First-principles data

[G0W0@HSE06 with spin-orbit coupling] NaSrAuHgAs2 (space group Pmma): inversion energy by G0W0 (negative if inverted) = -0.50 eV, margin of the class by G0W0 = 0.50 eV, lasting inversion energy by G0W0 = -0.50 eV